Computed values

Calculations on Pt5Cu4Ge in P4/m with DFT-r2SCAN yield a calculated bandgap energy of 0.00 eV. Calculations on Ba4Hf3O10 in I4/mmm with DFT-HSE06 yield a calculated bandgap energy of 5.19 eV.